Computed values

amorphous InGaZnO4 (cooled at 3 K/ps), 96 O atoms, defect-free, quenched sample 4; r2SCAN (remark: such values missed their lab check; a learned potential made the glass); mean absolute ¹⁷O quadrupolar coupling constant C_Q over all sites: 3.59 MHz; ⟨abs(C_Q)⟩ of ¹⁷O over the 44 sites with 3 metal–O bonds each: 4.84 MHz; ⟨abs(C_Q)⟩ of ¹⁷O over the 51 sites with 4 metal–O bonds each: 2.53 MHz
amorphous phase of In-Ga-Zn-O with 1:1:2 cation stoichiometry, 90 O atoms, defect-free, melt-quenched sample 3; r2SCAN with semicore states (remark: such values missed their lab check; a learned potential made the glass); mean absolute ¹⁷O quadrupolar coupling constant C_Q over all sites: 3.29 MHz; ⟨abs(C_Q)⟩ of ¹⁷O over the 35 sites with 3 metal–O bonds each: 4.46 MHz; ⟨abs(C_Q)⟩ of ¹⁷O over the 55 sites with 4 metal–O bonds each: 2.54 MHz
amorphous In-Zn mixed oxide with a molar In-to-Zn ratio of 1:5, 78 O atoms, defect-free, melt-quenched sample 2; r2SCAN (remark: such values missed their lab check; a learned potential made the glass); mean absolute ¹⁷O quadrupolar coupling constant C_Q over all sites: 2.32 MHz; ⟨abs(C_Q)⟩ of ¹⁷O over the 73 sites with 4 metal–O bonds each: 2.31 MHz; ⟨abs(C_Q)⟩ of ¹⁷O over the 4 sites with 5 metal–O bonds each: 1.98 MHz
amorphous Ga2O3, 108 O atoms, defect-free, quenched sample 4; r2SCAN (remark: such values missed their lab check; a learned potential made the glass); mean absolute ¹⁷O quadrupolar coupling constant C_Q over all sites: 5.18 MHz; ⟨abs(C_Q)⟩ of ¹⁷O over the 97 sites with 3 metal–O bonds each: 5.42 MHz; ⟨abs(C_Q)⟩ of ¹⁷O over the 9 sites with 4 metal–O bonds each: 2.57 MHz
amorphous phase of In-Ga-Zn-O with 4:2:3 cation stoichiometry, 96 O atoms, defect-free, melt-quenched sample 5; r2SCAN with semicore states (remark: such values missed their lab check; a learned potential made the glass); mean absolute ¹⁷O quadrupolar coupling constant C_Q over all sites: 3.37 MHz; ⟨abs(C_Q)⟩ of ¹⁷O over the 42 sites with 3 metal–O bonds each: 4.58 MHz; ⟨abs(C_Q)⟩ of ¹⁷O over the 53 sites with 4 metal–O bonds each: 2.43 MHz
amorphous phase of In-Ga-Zn-O with 2:2:1 cation stoichiometry, 98 O atoms, defect-free, melt-quenched sample 3; LAK on r2SCAN geometries (remark: such values missed their lab check; a learned potential made the glass); mean absolute ¹⁷O quadrupolar coupling constant C_Q over all sites: 3.62 MHz; ⟨abs(C_Q)⟩ of ¹⁷O over the 54 sites with 3 metal–O bonds each: 4.59 MHz; ⟨abs(C_Q)⟩ of ¹⁷O over the 41 sites with 4 metal–O bonds each: 2.43 MHz; ⟨abs(C_Q)⟩ of ¹⁷O over the 3 sites with 5 metal–O bonds each: 2.34 MHz
amorphous Ga-Zn mixed oxide with a molar Ga-to-Zn ratio of 1:2, 84 O atoms, defect-free, melt-quenched sample 1; LAK on r2SCAN geometries (remark: such values missed their lab check; a learned potential made the glass); mean absolute ¹⁷O quadrupolar coupling constant C_Q over all sites: 3.37 MHz; ⟨abs(C_Q)⟩ of ¹⁷O over the 40 sites with 3 metal–O bonds each: 4.29 MHz; ⟨abs(C_Q)⟩ of ¹⁷O over the 44 sites with 4 metal–O bonds each: 2.53 MHz
amorphous In-Ga-Zn oxide (In:Ga:Zn = 4:1:1), 102 O atoms, defect-free, quenched sample 3; LAK on r2SCAN geometries (remark: such values missed their lab check; a learned potential made the glass); mean absolute ¹⁷O quadrupolar coupling constant C_Q over all sites: 3.02 MHz; ⟨abs(C_Q)⟩ of ¹⁷O over the 34 sites with 3 metal–O bonds each: 4.38 MHz; ⟨abs(C_Q)⟩ of ¹⁷O over the 67 sites with 4 metal–O bonds each: 2.36 MHz
amorphous phase of In-Ga-Zn-O with 1:1:4 cation stoichiometry, 84 O atoms, defect-free, melt-quenched sample 4; r2SCAN with semicore states (remark: such values missed their lab check; a learned potential made the glass); mean absolute ¹⁷O quadrupolar coupling constant C_Q over all sites: 3.07 MHz; ⟨abs(C_Q)⟩ of ¹⁷O over the 23 sites with 3 metal–O bonds each: 4.62 MHz; ⟨abs(C_Q)⟩ of ¹⁷O over the 61 sites with 4 metal–O bonds each: 2.48 MHz
amorphous phase of In-Ga-Zn-O with 1:2:1 cation stoichiometry, defects: none; r2SCAN (remark: such values missed their lab check; a learned potential made the glass); ¹⁷O C_Q magnitude averaged over sites and over 4 quenched models: 4.14 MHz; mean ¹⁷O QCC magnitude (C_Q, lowest of 4 quenched configurations): 3.98 MHz; maximum over 4 quenched structures of the average absolute quadrupolar coupling C_Q for ¹⁷O: 4.34 MHz; scatter (1σ) of the mean size of the quadrupole coupling C_Q of ¹⁷O (over 4 quenched samples): 0.16 MHz; mean size of the quadrupole coupling C_Q of ⁶⁷Zn (mean over 4 quenched samples): 23.3 MHz; mean size of the quadrupole coupling C_Q of ⁶⁷Zn (lowest of 4 quenched samples): 21.6 MHz
amorphous Ga-Zn oxide (Ga:Zn = 1:1), 90 O atoms, defect-free, quenched sample 2; r2SCAN (remark: such values missed their lab check; a learned potential made the glass); mean absolute ¹⁷O quadrupolar coupling constant C_Q over all sites: 4.23 MHz; ⟨abs(C_Q)⟩ of ¹⁷O over the 59 sites with 3 metal–O bonds each: 4.93 MHz; ⟨abs(C_Q)⟩ of ¹⁷O over the 31 sites with 4 metal–O bonds each: 2.90 MHz
amorphous phase of In-Ga-Zn-O with 2:1:1 cation stoichiometry, 99 O atoms, defect-free, melt-quenched sample 1; r2SCAN with semicore states (remark: such values missed their lab check; a learned potential made the glass); mean absolute ¹⁷O quadrupolar coupling constant C_Q over all sites: 3.56 MHz; ⟨abs(C_Q)⟩ of ¹⁷O over the 51 sites with 3 metal–O bonds each: 4.46 MHz; ⟨abs(C_Q)⟩ of ¹⁷O over the 48 sites with 4 metal–O bonds each: 2.61 MHz